We ran transition-state theory on r²SCAN+rVV10 on SiH2I2 adsorbed on bare Cu(111) slab (0.88 nm² cell, gas at 10 Pa) (remark: the adsorbed molecule has a nearly broken bond) and found that its log10(equilibrium coverage) of the molecularly adsorbed species at 250 °C, as a fraction of sites and with reactions neglected is 0.0.
When the reaction BuPO3H2 → O2P(OH)Bu* + H* (by O-H scission, opening one of the surface's Si-O bonds; BuPO3H2 = butylphosphonic acid) on amorphous SiO2 surface bearing 4.1 OH groups per nm² (1.45 nm² cell, gas at 10 Pa) is calculated with transition-state theory on optB88-vdW//r²SCAN+rVV10 (remark: r2SCAN+rVV10 missed its lab check on sticking probabilities; an unconfirmed saddle; one patch of a glass that a learned potential made; the product can fall back, so it assumes a further step that takes 1 s; the slab has a lower form; with estimated vibrations), the log10 of the net rate per site in s⁻¹ at 150 °C, for this reaction in the absence of competing ones is -3.2, the log10 of the net rate per site in s⁻¹ at 250 °C, for this reaction in the absence of competing ones is -3.3, the log10 of the net rate per site in s⁻¹ at 350 °C, for this reaction in the absence of competing ones is -5.4 and the log10 of the net rate per site in s⁻¹ at 450 °C, for this reaction in the absence of competing ones is -7.0.
When gaseous AlF3(py) (name: trifluoro(pyridine)aluminium) is calculated with ωB97X-D3(BJ), the q_Hirshfeld(Al) is 0.57 e, the Hirshfeld charge per F atom is -0.33 e and the Hirshfeld charge on the pyridine ligand is 0.40 e.
We ran BEEF-vdW on rev-vdW-DF2 geometries on an ordered monolayer of the alkyne C6H10 (R-C≡CH → RCC* + ½ H2, R = butyl) on unmodified cobalt (0001) (remark: not checked against measurements; a small difference, which magnifies errors) and found that its reaction energy ΔEr per molecule inserted into the monolayer (from 3.81 to 4.76 molecules/nm², negative if downhill) is -1.6 eV and its reaction energy ΔEr per molecule inserted into the monolayer (from 4.76 to 5.44 molecules/nm², negative if downhill) is -0.2 eV.
When a Si atom (bonded to 1 O at 1.68 Å and 2 Si at 2.40 Å; 2.5 Å from the defect's centre; 1.3 Å into the Si from the interface) at a regular Si-Si bond with added F (charge -1; 1.2 Å into the Si from the interface) in a stack of nitrided SiO2 on Si(001) is calculated with HSE06 ΔSCF (remark: atoms' shifts narrowly missed their lab check; one small model of the interface; atoms move off their sites; the frozen core made Si's shifts 12% too large in test molecules), the ΔBE(Si 2p) vs. the interior mean of defect-free Si is -0.07 eV.
When the gas-phase dissociation GaMe2(NCO)⁺ → GaMe2⁺ + NCO is calculated with ωB97M-V//ωB97X-D3(BJ) (remark: not checked against measurements), the dissociation energy at 0 K is 1.15 eV.
We ran PBEsol on a single Ru adatom on W(110) with Si in a quarter of its top layer (remark: not checked against measurements; the added element's arrangement is assumed) and found that its minimum activation energy for surface diffusion by hopping is 1.130 eV and its energy barrier for the exchange mechanism with a surface atom is 0.541 eV.
We ran PBE0-D3(BJ)/SMD//B3LYP-D4 on the oxidation of the germanium model compound Ge(GeH3)2(OH)–GeH3 at its Ge–Ge bond by the HO2⁻ anion in water (3 further explicit waters, etchant at 1 mol/L, an alternative to the lowest path found, multistep oxidation) (remark: this method missed its lab check; rough, as a constrained structure stands in for a saddle; ωB97M-V's barriers for Ge and SiGe are far above those from measured etch rates) and found that its ΔG‡(25 °C, largest rise from reactants or any earlier minimum) is 71.0 kJ mol⁻¹.
We ran HSE06 on near-interface oxygen vacancy in a-HfO2/a-Al2O3 (0.1 Å into the amorphous Al2O3 from interface 1, total charge 0, reaction: the O vacancy + H2 → 2 H on its cations) (remark: one path at one site in one model; more than one step, with one saddle converged; a lower spin state wasn't relaxed; not checked against measurements) and found that its ETS − E(site⁰) − E(H2, gas) is 0.79 eV.
When the band of the Si-Si stretch of SiH3 bonded to Si (one mode per cell) at the reacting site after the step Si2H6(g) → Si2H5* + H* (at neighbouring atoms of two dimers in one row (bare Ge and bare Ge)) on clean Ge(001)-2×1 (2.6 nm² cell) is calculated with PBEsol (remark: not checked against measurements; the product may have lower forms), the absolute IR intensity A per cell (E-field perpendicular to the surface) is 1.2 km/mol.
When breaking of the Si–Ge bond in the SiGe model compound SiH2(GeH3)-GeH3 by HF combined with ethanoic acid under aqueous conditions (3 further explicit waters, etchant at 1 mol/L, its parts already together, associative path) is calculated with ωB97M-V/C-PCM//B3LYP-D4 (remark: this method missed its lab check), the free energy of the pre-reaction complex with respect to the isolated reactants at 25 °C is 53.4 kJ mol⁻¹, the G(TS1) − ΣG(isolated reactants) at 25 °C (Si–F bond formation and 2 H transfers) is 87.6 kJ mol⁻¹, the ΔG(INT1, adduct) at 25 °C relative to separated reactants is 88.2 kJ mol⁻¹, the ΔG(IM2) relative to isolated reactants (bond cleaved, new group on central atom, T = 25 °C) is 107.3 kJ mol⁻¹ and the relative free energy of the product complex (PC) at 25 °C, with the sum of the isolated reactants set to zero is -37.7 kJ mol⁻¹.
We ran r²SCAN on an O atom (bonded to 4 In; 2.82 Å from the defect) at interstitial H (charge -1; as H on metal; nearest metals In at 1.8 Å, In at 1.9 Å, In at 3.2 Å, In at 3.3 Å and In at 3.4 Å) in In2O3 (amorphous) (remark: not checked against measurements; a learned potential made the glass; usually not the lowest form at this charge; includes a lasting rearrangement of the glass; without the cell's charged background, about 0.2 eV higher per unit of positive charge; with the core hole its sign may differ) and found that its initial-state O 1s core-level shift (CLS) from the mean O binding energy in the defect-free film is 0.42 eV and its initial-state chemical shift of the O 1s XPS binding energy from the same atom's defect-free value is 0.01 eV.
We ran rev-vdW-DF2 on CHOH/β-Mo2N(001) (mixed Mo/N termination) (remark: the program warned about an electronic state; some starts fell apart, so it may be short-lived) and found that its closest C(ads)–Mo(surf) contact is 2.11 Å, its closest O(ads)–Mo(surf) contact is 2.29 Å, its C-H bond length of the adsorbed species is 1.11 Å, its C-O bond length of the adsorbed species is 1.50 Å and its O-H bond length of the adsorbed species is 0.98 Å.
When the reaction SiMe3(NHSiMe3) → hmds* + H* (by N-H scission, with the H going to the surface's N; SiMe3(NHSiMe3) = hexamethyldisilazane) on TiN (100), bare (1.16 nm² cell) is calculated with optB88-vdW//r²SCAN+rVV10 (remark: not checked against measurements), the reaction energy to the adsorbed products, relative to the separated reactants is -0.30 eV.
When the reaction Si-H + NH3 → Si-NH2 + H2 of one molecule with one Si-H bond in hydrogenated amorphous silicon nitride (a-SiN:H, 20 at.% H, Si44N62H26 supercell) (at one 1.48 Å bond picked as typical, with the attacked Si bonded to H at 1.48, N at 1.71, N at 1.75 and N at 1.75 Å, and the leaving H to 1 Si) is calculated with r²SCAN on r²SCAN+rVV10 geometries (remark: barely checked against measurements; the glass is a bond-switching model; probably about 0.2 eV too low, to judge by coupled cluster on molecules; the highest of 2 saddles), the saddle-point energy (isolated molecule + pristine glass taken as zero) is 2.17 eV and the activation energy relative to the molecule's lowest-energy state next to the bond is 2.00 eV.
When the first intermediate (INT1) of H3PO4-promoted hydrolytic Si–N scission in the SiN_x model cluster Si(NH2)2F-N(SiH3)2 in water (3 further explicit waters, etchant at 1 mol/L, associative path; at this point: adduct) is calculated with B3LYP-D4/C-PCM, the Si(central)–N(leaving) bond length is 1.736 Å, the Si–O distance to the incoming group is 1.859 Å and the new bond–leaving group bond angle is 91 degrees.
When heavily doped Si (Fd-3m) with Sn substituting for 1.56% of the host atoms (7.7×10²⁰ cm⁻³) (periodic array of neutral dopants, at the undoped r2SCAN lattice, no spin-orbit coupling) is calculated with r²SCAN (remark: not checked against measurements), the doped-to-undoped conduction band velocity ratio at the filling level for one electron per dopant, corrected for supercell band folding is 0.99, the Bloch spectral weight of the unfolded CB where EF would lie if each dopant donated one electron is 98 %, the site-projected CB weight on Sn (at the filling level for 1 electron/dopant) is 2.0 % and the projection of the pristine host conduction band onto the atom the dopant replaces, at the Fermi energy assuming one electron per dopant is 1.6 %.
When the MoO⁺ + OH⁻ channel in the electron-impact ion-pair dissociation of gas-phase MoO(OH) is calculated with PBE0-D3(BJ)//ωB97X-D3(BJ) (remark: not checked against measurements; a ground state's spin is unsure), the 0 K thermochemical limit for the reaction is 10.88 eV.
When Zn_Al in ordered Sc0.125Al0.875N in Cm, No. 8 (an ordered alloy, on the 2a site with 4 N neighbours at a mean 1.91 Å) is calculated with r²SCAN, the net atomic charge of Zn from Bader analysis, defect charge state -1 is 1.08 e.
When SiFCH3 on the silicon-terminated IrSi(011) surface, Miller index referred to axes b < a < c is calculated with rev-vdW-DF2 (remark: this method missed its lab check), the ΔEf [CH4(g)/SiH4(g)/HF(g)/H2(g) reference] is -2.55 eV.
When methoxo(methyl)bis(methylcyclopentadienyl)hafnium adsorbed on a full inhibitor layer of trimethoxy(propyl)silane (bound by Si(nPr)(OMe)3 + H* → SiC5H13O2* + CH4O; 2.5 per nm²) on amorphous HfO2 surface bearing 6.7 OH groups per nm² (1.19 nm² cell, gas at 10 Pa) is calculated with transition-state theory on r²SCAN+rVV10 (remark: not checked against measurements; one patch of a glass that a learned potential made; with estimated vibrations), the log10(equilibrium coverage) of the molecularly adsorbed species at 250 °C, as a fraction of sites and with reactions neglected is -7.8.
We ran LAK + Boltzmann transport with a constant relaxation time on Rh2As in Fm-3m (r2SCAN structure) (remark: the same calculation in r2SCAN missed its lab check on Hall coefficients for a constant mean free path) and found that its low-field ordinary Hall constant at 295 K (positive if hole-like) is 2.15 ×10⁻¹⁰ m³/C.
When gaseous Ru(CO)(NH3)⁺ (quartet, cation of: ammine(carbonyl)ruthenium) is calculated with B2GP-PLYP-D3(BJ)//ωB97X-D3(BJ) (remark: a ground state's spin is unsure), the electronic energy of the S = 1/2 state relative to the S = 3/2 state is 0.22 eV.
We ran HSE06 on Cl_i in orthorhombic Ta3N5 (remark: a lower state may be missing; this method missed its lab check) and found that its ε(-/+) − Ev is 0.93 eV and its Ec − ε(-/+) is 1.34 eV.